First-principles data

willemite-II silicon nitride (I-43d), external pressure of 4 GPa; GGA-PBEsol; ε(0) 9.5; vs lab value: Si3N4 (amorphous) at ambient pressure: static permittivity = 7 (low-frequency)
ordered HgS₀.₆Se₀.₄ (R3m); LDA; ΔE_f -0.30 eV/atom
Cr₂I₂ClBr₃, sheet, isotropic in-plane strain of +1%; HSE (remark: doubtful); CBM depth below vacuum 4.68 eV
HFeSe₂ (Pnnm), (100) biaxial strain, ε_∥ = +4.5%, ε_⊥ = 0; LDA; nearest-neighbor distance averaged over all atoms 1.896 Å; shortest bond length from Se to its first coordination sphere 1.723 Å; longest Se bond length in the first coordination shell 1.723 Å